Calculated properties

ordered Mg0.5Cd0.25Zn0.25Te (#160), neutral Te vacancy (V_Te) (next to 1 Cd and 3 Zn), 32-atom simulation cell, with respect to the elemental phases by MACE-MPA-0 (machine-learned potential) → E_f 2.6 eV
Ca2Pd3Au (R-3m), neutral Au-on-Pd antisite, 24-atom cell, from the pure elements by r2SCAN+rVV10+SOC (remark: doubtful: it includes the strain energy of another functional's geometry) → E_f -0.1 eV
Pt2AgSe4 (#10), neutral Pt on the Ag site (Pt_Ag), 28-atom simulation cell, with respect to the elemental phases by HSE06 (remark: doubtful: it includes the strain energy of another functional's geometry) → E_f 1.1 eV
ordered Ga0.75Al0.25As0.75Sb0.25 (#160), neutral Al vacancy (V_Al) (next to 1 As and 3 Sb), 48-atom simulation cell, with respect to the elemental phases by PBEsol → E_f 1.5 eV
ordered BaMg2Sn1.5Ge0.5 (#115), neutral Sn self-interstitial (Sn_i), 30-atom simulation cell, with respect to the elemental phases by SOGGA (remark: doubtful: it includes the strain energy of another functional's geometry) → E_f 1.2 eV
Ti3InS6 (#164), neutral S self-interstitial (S_i), 30-atom simulation cell, with respect to the elemental phases by r2SCAN+rVV10 (remark: doubtful: the cells may differ in a second way, such as a distortion that only some of them made, so their differences needn't come from the stated change) → E_f -0.8 eV
Sr2MoAlO6 (#225), neutral Al vacancy (V_Al), 40-atom simulation cell, with respect to the elemental phases by r2SCAN → E_f 5.7 eV
TiPt2Ga (#59), neutral Ga vacancy (V_Ga), 32-atom simulation cell, with respect to the elemental phases by PBEsol → E_f 1.4 eV
In4Al3P6As (R3m), neutral P-on-In antisite (site 2 of 4), 42-atom cell, from the pure elements by PBEsol+D3(BJ) (remark: doubtful: it includes the strain energy of another functional's geometry) → E_f 2.2 eV
Ba8SrPt4 (#2), neutral C at an interstitial site (C_i), 26-atom simulation cell, with respect to the elemental phases by r2SCAN+D3(BJ)+SOC (remark: doubtful: it includes the strain energy of another functional's geometry) → E_f 2.0 eV
Mn2RuZnN (P4/mmm), neutral Ru vacancy, 40-atom cell, from the pure elements by r2SCAN → E_f 0.1 eV
Ta8W (#139), neutral O at an interstitial site (O_i), W-rich case, periodic cell with 27 atoms by r2SCAN → E_f -3.2 eV
YbAl2Si2 (#164), neutral H at an interstitial site (H_i), 30-atom simulation cell, with respect to the elemental phases by PBEsol → E_f 0.3 eV
PtAgF6 (R-3), neutral Pt vacancy, 32-atom cell, from the pure elements by r2SCAN → E_f 6.4 eV
Ti2Si3 (Fmmm), neutral H interstitial, 30-atom cell, Si-rich by PBEsol → E_f 0.3 eV
IrGa2 (#189), neutral Ga vacancy (V_Ga) (13-fold site), Ga-rich case, periodic cell with 27 atoms by r2SCAN → E_f 0.9 eV
Sr2IrRh4Sb3 (#115), neutral Rh vacancy (V_Rh) (site 1 of 3), 30-atom simulation cell, with respect to the elemental phases by PBEsol → E_f 1.1 eV
CoNiW2P4 (P-3m1), neutral Ni vacancy, 32-atom cell, from the pure elements by SevenNet-l3i5 (machine-learned potential) → E_f 0.6 eV
Ag4Zn2Al (#65), neutral Zn vacancy (V_Zn), 28-atom simulation cell, with respect to the elemental phases by PBEsol → E_f 0.8 eV
Ca2MnSbO6 (C2/m), neutral Sb vacancy, 40-atom cell, from the pure elements by PBEsol (remark: not the ground state) → E_f 3.7 eV
Y6RhIn2 (#189), neutral In on the Y site (In_Y) (14-fold site), 27-atom simulation cell, with respect to the elemental phases by HSE06 (remark: doubtful: it includes the strain energy of another functional's geometry) → E_f -0.7 eV
SrMg4Zn (#51), neutral Mg on the Sr site (Mg_Sr), 48-atom simulation cell, with respect to the elemental phases by BEEF-vdW (remark: doubtful: it includes the strain energy of another functional's geometry) → E_f 1.0 eV
SnPt2SSe5 (#156), neutral Se on the Pt site (Se_Pt) (next to 6 Se), 36-atom simulation cell, with respect to the elemental phases by rVV10 → E_f 1.6 eV
LaZn3Si (#107), neutral La on the Zn site (La_Zn) (4-fold site), 25-atom simulation cell, with respect to the elemental phases by r2SCAN+SOC (remark: doubtful: it includes the strain energy of another functional's geometry) → E_f 2.2 eV